[HSE06 hybrid DFT] hexagonal boron nitride, B antisite on the N site, at the measured lattice, charge -1, spin 1/2, about C3v symmetry, nucleus: B with 3 N at 1.46 Å, 2.93 Å from the atom with the most spin, mean of 3 alike: nuclear quadrupole coupling constant of ¹¹B = 3.72 MHz, EFG asymmetry parameter η = 0.14, integrated spin magnetization in the atom's Voronoi volume = 0.015 electrons, integrated p spin density inside the atomic PAW sphere = 0.009 electrons